Computed values

* Nb<sub>2</sub>SrCaO<sub>6</sub> (space group P4/mmm, No. 123): MACE-MPA-0 (machine-learned potential) elastic modulus C<sub>44</sub> 41.51 GPa, Poisson's ratio (Voigt–Reuss–Hill average) 0.333, polycrystalline longitudinal elastic wave velocity v<sub>l</sub> 7.319 km s⁻¹, S-wave velocity of the polycrystalline material 3.662 km s⁻¹, θ<sub>D</sub> from elastic constants 515.4 K
* SnMgN<sub>2</sub> (space group P3m1, No. 156): DFT-LDA (remark: doubtful) elastic modulus C<sub>44</sub> 55.58 GPa, Poisson's ratio (Voigt–Reuss–Hill average) 0.279, polycrystalline longitudinal elastic wave velocity v<sub>l</sub> 6.420 km s⁻¹, S-wave velocity of the polycrystalline material 3.554 km s⁻¹, θ<sub>D</sub> from elastic constants 492.9 K
* Co<sub>2</sub>MgO<sub>3</sub> (space group P3m1, No. 156): rigid-ion Morse (force field) (remark: not the ground state) elastic modulus C<sub>44</sub> 28.05 GPa, Poisson's ratio (Voigt–Reuss–Hill average) 0.377, polycrystalline longitudinal elastic wave velocity v<sub>l</sub> 6.086 km s⁻¹, S-wave velocity of the polycrystalline material 2.706 km s⁻¹, θ<sub>D</sub> from elastic constants 396.5 K
* V<sub>3</sub>TiO<sub>6</sub> (space group R3, No. 146): PET-OMat-S (machine-learned potential) elastic modulus C<sub>44</sub> 69.81 GPa, Poisson's ratio (Voigt–Reuss–Hill average) 0.340, polycrystalline longitudinal elastic wave velocity v<sub>l</sub> 7.808 km s⁻¹, S-wave velocity of the polycrystalline material 3.842 km s⁻¹, θ<sub>D</sub> from elastic constants 580.9 K